First-principles data

tetragonal SrCu4Sn2 [I4/mcm], dilute Al solute | r²SCAN (remark: it replaces Sn; with a chemical potential of -0.28 eV for the replaced atom) | heat of solution with respect to the pure elemental solute -0.37 eV
monoclinic Ni3Sn4 [C2/m], dilute Ru solute | r²SCAN (remark: it replaces Ni; with a chemical potential of -0.42 eV for the replaced atom) | heat of solution with respect to the pure elemental solute -0.09 eV
β-ZrSi [Cmcm], dilute Co solute | r²SCAN (remark: it replaces Si; with a chemical potential of -1.24 eV for the replaced atom) | heat of solution with respect to the pure elemental solute 0.03 eV
tetragonal Mo5Ge3 [I4/mcm], dilute P solute | r²SCAN (remark: it replaces Ge; with a chemical potential of -0.14 eV for the replaced atom) | heat of solution with respect to the pure elemental solute -0.67 eV
orthorhombic Ti3B4 [Immm], dilute Rh solute | r²SCAN (remark: it replaces Ti; with a chemical potential of -0.26 eV for the replaced atom) | heat of solution with respect to the pure elemental solute 0.26 eV
NiPd3Si4 [P21/m], dilute Sc solute | r²SCAN (remark: it replaces Si; with a chemical potential of 0.0 eV for the replaced atom) | heat of solution with respect to the pure elemental solute -0.60 eV
tetragonal Mo2N, dilute Zr_{Mo} | r²SCAN (remark: with a chemical potential of 0.0 eV for the replaced atom) | heat of solution with respect to the pure elemental solute -1.85 eV
HfTe3 [P21/m], dilute Mn solute | r2SCAN+rVV10 (remark: it replaces Hf; with a chemical potential of -2.89 eV for the replaced atom) | heat of solution with respect to the pure elemental solute -0.15 eV
tetragonal Zr2Co2In [P4/mbm], dilute Sr solute | r²SCAN (remark: it replaces Zr; with a chemical potential of -0.52 eV for the replaced atom) | heat of solution with respect to the pure elemental solute 2.20 eV
orthorhombic LaNi2Al3 [Cmcm], dilute Pd solute | r²SCAN (remark: it replaces Ni; with a chemical potential of -0.86 eV for the replaced atom) | heat of solution with respect to the pure elemental solute -1.32 eV
Chevrel-phase SrMo6S8, dilute Al solute | r²SCAN (remark: it replaces Sr; with a chemical potential of -4.06 eV for the replaced atom) | heat of solution with respect to the pure elemental solute -0.09 eV
D022 TiAl3 [I4/mmm], dilute Cu solute | r²SCAN (remark: it replaces Ti; with a chemical potential of -1.72 eV for the replaced atom) | heat of solution with respect to the pure elemental solute 0.34 eV
tetragonal Mg2NiRh5B2 [P4/mbm], dilute Al solute | r²SCAN (remark: it replaces Ni; with a chemical potential of -0.33 eV for the replaced atom) | heat of solution with respect to the pure elemental solute -3.09 eV
CuAl2-type Fe2B, dilute In solute | r²SCAN (remark: it replaces Fe; with a chemical potential of -0.19 eV for the replaced atom) | heat of solution with respect to the pure elemental solute 2.49 eV
LaRhSn2 [Cmcm], dilute Al solute | r²SCAN (remark: it replaces Sn; with a chemical potential of -0.56 eV for the replaced atom) | heat of solution with respect to the pure elemental solute -0.66 eV
cubic Zr4Fe2N [Fd-3m], dilute Ni solute | r²SCAN (remark: it replaces Fe; with a chemical potential of -0.3 eV for the replaced atom) | heat of solution with respect to the pure elemental solute -1.18 eV